formula, system, theory, remark, "log10 of net reaction events per site per second at 150 °C, disregarding competing reactions", "log10 of net reaction events per site per second at 250 °C, disregarding competing reactions", "log10 of net reaction events per site per second at 350 °C, disregarding competing reactions"
OH-terminated amorphous SiO2 (4.1 OH nm⁻²), "reaction Mo(cht)(CO)3 → Mo(cht)(CO)2* + CO (Mo(cht)(CO)3 = tricarbonyl(cycloheptatriene)molybdenum) at a full inhibitor layer of (dimethylamino)trimethylsilane (bound by SiMe3(NMe2) + H* → SiC3H9* + C2H7N; 2.8 per nm²), less one molecule per cell,, 1.45 nm² cell, gas at 10 Pa", transition-state theory on HSE06-D3(BJ)//r2SCAN+rVV10, "not checked against measurements; from a constrained structure, not a true saddle; one patch of a glass that a learned potential made; the slab has a lower form; with estimated vibrations", -16.7, -13.7, -11.7